Q: What does optB88-vdW//r²SCAN+rVV10 give for a full inhibitor layer of 3-hexyne (bound by hexyne → C6H9* + ½ H2) on clean (110) surface of tungsten (inhibitor coverage 3.4 nm⁻² (molecules), 1.48 nm² cell) (remark: r2SCAN+rVV10 missed its lab check on layers' densities and losses)?
A: The mean energy of reaction per molecule is -3.32 eV and the adsorption reaction energy of the weakest-bound molecule in the layer (negative = exothermic) is -2.53 eV.

Q: What does optB88-vdW//r²SCAN+rVV10 give for a full inhibitor layer of ethanethiol (bound by EtSH + OH* → C2H5S* + H2O) on a-HfO2 with a surface OH coverage of 6.7 per nm² (inhibitor coverage 3.3 nm⁻² (molecules), 1.19 nm² cell) (remark: r2SCAN+rVV10 missed its lab check on layers' densities and losses; one patch of a glass that a learned potential made)?
A: The mean energy of reaction per molecule is -0.02 eV and the adsorption reaction energy of the weakest-bound molecule in the layer (negative = exothermic) is 0.13 eV.

Q: What does r²SCAN+rVV10 give for a full inhibitor layer of pinacolborane (bound by HBpin + H* → BC6H12O2* + H2) on amorphous Al2O3 with 7.2 OH per nm² (1.11 nm² cell, 2.7 molecules per nm²) (remark: this method missed its lab check on layers' densities and losses; one patch of a glass that a learned potential made; the slab has a lower form)?
A: The mean energy of reaction per molecule is -1.68 eV and the adsorption reaction energy of the weakest-bound molecule in the layer (negative = exothermic) is -1.53 eV.

Q: What does optB88-vdW//r²SCAN+rVV10 give for a full inhibitor layer of benzaldehyde (bound by benzaldehyde → C7H5O* + ½ H2) on clean (111) surface of copper (inhibitor coverage 4.7 nm⁻² (molecules), 1.48 nm² cell) (remark: r2SCAN+rVV10 missed its lab check on layers' densities and losses; the full layer is unfavourable at 200 °C and 100 Pa; this layer may not form)?
A: The mean energy of reaction per molecule is -0.25 eV and the adsorption reaction energy of the weakest-bound molecule in the layer (negative = exothermic) is -0.04 eV.

Task: estimate the ωB97M-V//r²SCAN+rVV10 result for a full inhibitor layer of HCOOH (bound by HCOOH + OH* → CHO2* + H2O) on amorphous SiO2 with a methylated surface, used as a model of SiOCH, having 2.8 Si-CH3 and 1.4 OH per square nanometer (inhibitor coverage 1.4 nm⁻² (molecules), 1.45 nm² cell) (remark: r2SCAN+rVV10 missed its lab check on layers' densities and losses; another form might fill its gaps; one patch of a glass that a learned potential made; the full layer is unfavourable at 200 °C and 100 Pa; the slab may have a lower form).
Answer: mean energy of reaction per molecule 0.25 eV and adsorption reaction energy of the weakest-bound molecule in the layer (negative = exothermic) 0.47 eV

Task: estimate the RPBE//r²SCAN+rVV10 result for a full inhibitor layer of (dimethylamino)trimethylsilane (bound by SiMe3(NMe2) → SiC3H9* + C2H6N*) on (0001)-oriented Ru with a (2×2) superstructure of hcp-bound O (one O per four surface Ru atoms) (inhibitor coverage 1.1 nm⁻² (molecules), 1.76 nm² cell) (remark: r2SCAN+rVV10 missed its lab check on layers' densities and losses).
Answer: mean energy of reaction per molecule 0.02 eV and adsorption reaction energy of the weakest-bound molecule in the layer (negative = exothermic) 0.22 eV